We ran rev-vdW-DF2//r²SCAN+rVV10 on the reaction Si-H* + HfCl4 → Si-HfCl3* + HCl (ligand exchange on a hydrogen-ended surface) on Si(100)-(2×1) with H-Si-Si-H surface dimers (in-plane supercell area 1.18 nm²) (remark: not checked against measurements) and found that its reactant adsorption energy (negative if bound) is -0.42 eV, its ΔE_rxn from the separated reactants to the separated products is 1.35 eV, its energy of the adsorbed products relative to the separated reactants, before desorption is 1.01 eV and its desorption energy E_des (gaseous product) is 0.34 eV. We ran RPBE//r²SCAN+rVV10 on the reaction N-H* + SiMe3(NMe2) → N-SiMe2(NMe2)* + CH4 (first ligand exchange) on β-phase Si3N4(0001) with surface group densities of 6.0 nm⁻² (NH2) and 6.0 nm⁻² (NH) (in-plane supercell area 1.50 nm²) (remark: not checked against measurements) and found that its reactant adsorption energy (negative if bound) is 0.20 eV, its ΔE_rxn from the separated reactants to the separated products is -0.18 eV, its ΔE_rxn from the separated reactants to the separated products, at the most favourable site found is -0.24 eV, its energy of the adsorbed products relative to the separated reactants, before desorption is 0.01 eV and its desorption energy E_des (gaseous product) is -0.19 eV. We ran HSE06-D3(BJ)//r²SCAN+rVV10 with a CCSD(T) cluster correction on the ligand transfer O* + CCl4 → O-CCl3* + Cl*, which hands Cl to a top Si atom (originally bonded to 4 O) on a-SiO2, 1.4 free OH per square nanometre (1.45 nm² slab cell) (remark: not checked against measurements; one patch of a glass that a learned potential made; the site is in a strained three-membered ring; the surface is metastable, as it has a lower form) and found that its reactant adsorption energy before reaction (negative means binding) is -0.61 eV and its reaction energy ΔE_r from the isolated reactants to the product is -1.64 eV. We ran HSE06-D3(BJ)//r²SCAN+rVV10 on the etch step CH3F(g) → CH3 (on 1 O) + F (on 1 Hf) (CH3F breaking its C-F bond) on bare monoclinic HfO2(-111) (1.31 nm² cell) (remark: not checked against measurements) and found that its reactant adsorption energy before reaction (negative means binding) is -0.70 eV and its reaction energy ΔE_r from the isolated reactants to the product is -2.03 eV.